Simulation summary

We ran r²SCAN+rVV10//rev-vdW-DF2 on the reaction Mo(CH2CHCH2)4(g) + 12 H2O(g) → Mo(s) + 12 CO(g) + 22 H2(g) (remark: this method missed its lab check, putting depositions too far uphill) and found that its electronic reaction energy is 22.00 eV, its reaction free energy with each gas at 1 bar (200 °C) is 4.03 eV, its reaction free energy with each gas at 1 bar (300 °C) is 1.26 eV and its reaction free energy with each gas at 1 bar (400 °C) is -1.56 eV.
When the reaction 3 MoCl5(g) + 6 SiH3CH3(g) → Mo3Si(s) + 5 SiCl3CH3(g) + 17/2 H2(g) + CH4(g) is calculated with optB88-vdW//rev-vdW-DF2 (remark: this method missed its lab check, putting depositions too far uphill), the electronic reaction energy is -11.86 eV, the reaction free energy with each gas at 1 bar (200 °C) is -14.26 eV, the reaction free energy with each gas at 1 bar (300 °C) is -14.71 eV and the reaction free energy with each gas at 1 bar (400 °C) is -15.18 eV.
When the reaction 1/2 [IrCl3]2(g) + 5/4 SiH3Cl(g) → IrSi(s) + 1/4 SiHCl3(g) + 7/2 HCl(g) is calculated with optB88-vdW//rev-vdW-DF2 (remark: this method missed its lab check, putting depositions too far uphill), the electronic reaction energy is -2.73 eV, the reaction free energy with each gas at 1 bar (200 °C) is -3.93 eV, the reaction free energy with each gas at 1 bar (300 °C) is -4.16 eV and the reaction free energy with each gas at 1 bar (400 °C) is -4.40 eV.
When the reaction Ir(C2H4)2Cp(g) + 49/2 O3(g) → Ir(s) + 9 CO2(g) + 49/2 O2(g) + 13/2 H2O(g) is calculated with optB88-vdW//rev-vdW-DF2 (remark: this method missed its lab check, putting depositions too far uphill), the electronic reaction energy is -85.75 eV, the reaction free energy with each gas at 1 bar (200 °C) is -95.24 eV, the reaction free energy with each gas at 1 bar (300 °C) is -97.32 eV and the reaction free energy with each gas at 1 bar (400 °C) is -99.35 eV.